Calculated properties

[HSE06] N dangling bond (backed by two Si) with added H near the interface of SiO2 on Si3N4, 3.7 Å into the a-Si3N4 from interface 2 (remark: one site in one model; shallow levels aren't counted; a lower structure may be missing): stable defect charge from VBM to CBM of amorphous Si3N4 = 0.00 e